When the bond scission of adsorbed CH$_{3}$Cl that gives CH$_{3}$* and Cl* on molybdenum (321) is calculated with non-spin-polarized r2SCAN+rVV10//rev-vdW-DF2 in VASP (remark: the same calculation in rev-vdW-DF2 missed its lab check; these minima needn't be the lowest), the forward reaction barrier relative to the local minimum directly before the TS is 0.227 eV and the reverse barrier height measured from the first local minimum past the saddle point is 2.929 eV.
We ran r2SCAN-D4//ωB97X-D3(BJ) on the dissociative (e,2e) reaction of gas-phase TaCl$_{4}$(OAc) leading to neutral TaCl$_{3}$(OAc) and the Cl⁺ ion (remark: not checked against measurements) and found that its thermochemical threshold at 0 K is 17.07 eV.
When the reaction Si-CH3 + H2 → Si-H + CH4 of one molecule with one Si-CH3 bond in hydrogenated amorphous silicon carbonitride (SiCN:H) with 39% H (modelled as Si36N22C28H54) (at one 1.88 Å bond picked as typical, with the attacked Si bonded to 4 C, and the leaving C to 3 H and 1 Si at angles of 107°, 113° and 115° to the bond) is calculated with transition-state theory on r2SCAN+rVV10 (remark: not checked against measurements; the glass is a bond-switching model; other bonds change too; no tunnelling or back reaction), the log10(A/s⁻¹) at 900 °C (ZPE term included in A) is 9.2.
When a doubly H-occupied O vacancy in amorphous indium zinc oxide (In/Zn = 1/1) (average over sites, Fermi energy at the conduction band bottom, with respect to ½O$_{2}$ and ½H$_{2}$) is calculated with DD-PBE0 (remark: a learned potential made the glass; not checked against measurements), the charged-state formation energy (q = +2) is 2.33 eV and the charged-state formation energy (q = 0) is 3.91 eV.
When a free-standing (001) film of 8 cation layers cut from anatase (I41/amd) TiO2 (bare) is calculated with HSE06 on r2SCAN+rVV10 geometries (remark: this method missed its lab check; the k-mesh can miss a band edge), the E$_{vac}$ − E$_{VBM}$(bulk) averaged over both surfaces is 7.93 eV.
When H atom transfer from adsorbed CH$_{3}$CCH to the Si-terminated NiSi$_{2}$(111) surface, leaving CH$_{3}$CC* is calculated with optB88-vdW//rev-vdW-DF2 (remark: not checked against measurements), the energy of reaction with all species adsorbed separately is 0.69 eV.
When the aqueous cleavage of the Zr-O bond of Zr(OH)2F-OZr(OH)3 (a cluster model of ZrO2) by HCl (3 further explicit waters, etchant at 1 mol/L, its parts already together, a path on which the metal first binds the new group) is calculated with r2SCAN-D4/SMD//B3LYP-D4 (remark: this method missed its lab check; the metal has fewer neighbors than in many solids, so may react far more easily than its film; the metal may hold too few waters; ωB97M-V's barriers on metals are below measured ones; forms with a further bridge, which can be much lower, were left out), the Δ‡G at 25 °C (greatest increase from the reactants or any preceding local minimum) is 48.4 kJ/mol and the log10 of the per-bond transition state theory rate in s⁻¹ at 25 °C with 1 M preformed etchant complex is 4.3.
When an O atom (bonded to 1 Ga and 2 Zn; to 1 In, 1 Ga and 2 Zn without the defect; 2.96 Å from the defect) at interstitial H (charge -1; as H on metal; nearest metals Zn at 1.6 Å, Zn at 1.7 Å, Zn at 2.9 Å, In at 2.9 Å and Ga at 3.0 Å) in amorphous In-Ga-Zn oxide (In:Ga:Zn = 5:1:3) is calculated with r2SCAN (remark: not checked against measurements; a learned potential made the glass; usually not the lowest form at this charge; without the cell's charged background, about 0.2 eV higher per unit of positive charge; with the core hole its sign may differ), the initial-state chemical shift of the O 1s binding energy from its mean in the defect-free film is 0.17 eV and the initial-state O 1s core-level binding energy shift relative to the same atom in the defect-free structure is -0.33 eV.
When Ce-doped m-Hf$_{0.5}$Zr$_{0.5}$O$_{2}$ (P21/c), 6.25 cat% Ce (on a (111) polar-phase template at 0% epitaxial strain, in its own energetically favored orientation, one Hf$_{15}$Zr$_{15}$Ce$_{2}$O$_{64}$ quasirandom configuration) is calculated with r2SCAN+rVV10 (remark: the monoclinic phase is strongly distorted), the Born effective charge Z* of Ce (average) is 5.42 e, the Born effective charge Z* of Hf (average) is 5.29 e, the Born effective charge Z* of Zr (average) is 5.34 e and the Born effective charge Z* of O (average) is -2.66 e.
We ran r2SCAN on r2SCAN+rVV10 geometries on a surface N atom (bonded to 2 Si, and to Si of the adsorbate; 0.1 Å below the adsorbate-free surface's top heavy atom) beside the adsorbed product of the step SiMe3(NMe2) → SiMe3* + NMe2* on adsorbate-free β-Si$_{3}$N$_{4}$(0001) (surface coverage 0.67 nm⁻²) (remark: the surface is metastable, as it has a lower form; the product may have lower forms) and found that its net Bader charge of the nitrogen atom in the ground state is -2.29 e and its Bader charge of N with the core hole (hole charge included) is -1.72 e.
When a regular O atom near the interface of amorphous Al2O3 on ZnO(11-20) (0.5 Å into the amorphous Al2O3 from interface 1, total charge +1, reaction: O-H → H on another O, sought towards the channel's middle) is calculated with HISS (remark: one path at one site in one model; not checked against measurements), the forward activation energy is 0.46 eV, the E$_{a}$,rev is 0.15 eV and the energy difference between final and initial states, E$_{f}$ − E$_{i}$ is 0.32 eV.
When an O atom (bonded to 4 Zn; 3.06 Å from the defect) at an O vacancy holding one H (charge +1; as H on metal; the missing O was bonded to 4 Zn; nearest metals Zn at 1.7 Å, Zn at 2.1 Å, Zn at 2.8 Å, Zn at 3.2 Å and Zn at 3.6 Å) in non-crystalline Ga-Zn oxide of metal composition Ga:Zn = 1:5 is calculated with r2SCAN (remark: such values missed their lab check; a learned potential made the glass; includes a lasting rearrangement of the glass), the C_Q(¹⁷O) is -2.97 MHz and the quadrupole asymmetry parameter η is 0.27.
We ran ωB97M-V/SMD//B3LYP-D4 on the first intermediate in the aqueous oxidation of the Ge-Ge bond of GeF3-GeH3 (a cluster model of germanium) by HO2⁻ (3 further explicit waters, etchant at 1 mol/L, multistep oxidation; at this point: adduct) and found that its WBI(Ge–Ge_leaving) is 0.90, its IAO atomic charge at the Ge centre is 1.44 e, its net atomic charge of the leaving Ge from IAO population analysis is 0.25 e and its Wiberg bond index (WBI) for the new Ge-O bond is 0.67.
When the aqueous cleavage of the Si-H bond of Si(OSiH3)2(SiH3)-H (a cluster model of silicon's native oxide) by F⁻ (explicit solvation by 3 further H2O, 1 mol dm⁻³ etchant, by an associative mechanism) is calculated with r2SCAN-D4/SMD//B3LYP-D4 (remark: this method missed its lab check; no saddle was found, so a constrained structure stands in for it), the free energy of the Si–F bond-forming transition state TS1 relative to the isolated reactants at 25 °C is 48.3 kJ/mol.
We ran DD-PBE0 on the +2 charge state of the peroxide created when holes self-trap in amorphous Ga$_{2}$O$_{3}$ (remark: a learned potential made the glass; not checked against measurements, and a related check on crystals missed) and found that its std. dev. of the (+2/0) CTL over VBM sites is 0.22 eV and its σ[ε(+2/0) − E$_{v}$] across sites at the VBM is 0.14 eV.
When the gas-phase insertion Pt(CH3)2(cod) + SiCl2 → Pt(SiCl2CH3)(CH3)(cod) (cod: 1,5-cyclooctadiene) is calculated with ωB97M-V//ωB97X-D3(BJ) (remark: this method missed its lab check on activation energies), the activation enthalpy ΔH‡ at 298 K for the singlet pathway from isolated reactants is -44.7 kJ/mol.
We ran rev-vdW-DF2 on the reaction SiF2I* → SiFI* + F* on Si-terminated hexagonal MoSi2(10-11) and found that its r(F···Si) of the scissile bond in the transition structure is 2.02 Å, its abs(ν$_{imag}$) at the TS, rigid slab is 120 cm-1, its transition-state net Bader charge of the adsorbate is -0.66 e and its zero-point energy correction to the forward activation energy is -0.02 eV.
We ran r2SCAN on a Ga atom (bonded to 4 O; 3.97 Å from the defect) at interstitial H (charge -1; as a hydroxyl; nearest metals Ga at 2.4 Å, Ga at 2.5 Å, In at 2.6 Å, Ga at 2.7 Å and In at 2.9 Å) in amorphous phase of In-Ga-Zn-O with 1:4:1 cation stoichiometry (remark: not checked against measurements; a learned potential made the glass; metals trap two of the electrons, and in HSE06 such forms are almost never as stable as charge +1; includes a lasting rearrangement of the glass; without the cell's charged background, about 0.2 eV higher per unit of positive charge; with the core hole its sign may differ) and found that its initial-state chemical shift of the Ga 1s binding energy from its mean in the defect-free film is -0.70 eV and its initial-state Ga 1s core-level binding energy shift relative to the same atom in the defect-free structure is -0.59 eV.
We ran optB88-vdW//rev-vdW-DF2 on PF$_{3}$ adlayer on the Al/Ru-terminated RuAl(110) surface (simulation cell of 1.01 nm² in the surface plane) (remark: not checked against measurements; a forced packing, past saturation) and found that its average adsorption energy per adsorbate at a coverage of 6.9 nm⁻² (negative if bound) is -1.19 eV.
When t-HfO$_{2}$:Er (P42/nmc) with 6.25% Er on the cation sublattice and 1.56% charge-compensating V_O on the O sublattice (on a (111) polar-phase template at -2% epitaxial strain, in its own energetically favored orientation, one Hf$_{30}$Er$_{2}$O$_{63}$ quasirandom configuration) is calculated with r2SCAN (remark: not checked against measurements; the tetragonal cell is distorted, and is tetragonal only on average), the short lattice constant of the pseudocubic cell is 5.082 Å, the intermediate axis length of the pseudocubic unit cell is 5.102 Å and the longest edge of the pseudocubic cell is 5.238 Å.
We ran r2SCAN on an O atom (bonded to 1 In and 2 Ga; 3.07 Å from the defect) at an O vacancy (charge +2; the missing O was bonded to 2 In and 1 Ga; nearest metals In at 2.3 Å, In at 2.5 Å, Ga at 3.0 Å, In at 3.2 Å and Ga at 3.4 Å) in amorphous InGaZnO$_{4}$ (a-InGaZnO$_{4}$) (remark: not checked against measurements; a learned potential made the glass; without the cell's charged background, about 0.2 eV higher per unit of positive charge; with the core hole its sign may differ) and found that its initial-state chemical shift of the O 1s binding energy from its mean in the defect-free film is 0.36 eV and its initial-state O 1s core-level binding energy shift relative to the same atom in the defect-free structure is 0.18 eV.
We ran r2SCAN-D4/SMD//B3LYP-D4 with 12 explicit outer waters on Ni(HO$_{2}$)(H$_{2}$O)$_{5}$+ + HO$_{2}$- = Ni(HO$_{2}$)$_{2}$(H$_{2}$O)$_{4}$ + H$_{2}$O (aqueous) (ligand, in any protonation state: peroxide) (remark: the same calculation in ωB97M-V/SMD missed its lab check; the method's mean absolute error on like measurements is 1.9 log units) and found that its log10 of the complex formation constant at 25 °C is 2.5.
When the aqueous cleavage of the Si-Si bond of SiH2-SiH2 in the ring SiH2(SiH2)3 (a cluster model of amorphous silicon) by F⁻ (explicit solvation by 3 further H2O, 1 mol dm⁻³ etchant, by an associative mechanism) is calculated with ωB97M-V/SMD//B3LYP-D4 (remark: this method missed its lab check), the TS4 Gibbs energy ΔG referenced to the separate reactants at 25 °C (transfer of hydrogen) is 48.7 kJ/mol and the ΔG$_{PC}$ relative to isolated reactants (T = 25 °C) is -78.4 kJ/mol.
We ran optB88-vdW//r2SCAN+rVV10 on trichloro(cyclopentadienyl)hafnium adsorbed on a full inhibitor layer of acetylacetone (enol) (bound by Hacac → C5H7O2* + ½ H2; 2.7 per nm²), less one molecule per cell, on clean (111) surface of copper (lateral cell area: 1.48 nm²) (remark: not checked against measurements; the inhibitors move aside, over an unknown barrier) and found that its adsorption energy for molecular (undissociated) adsorption, negative if favourable is -0.87 eV.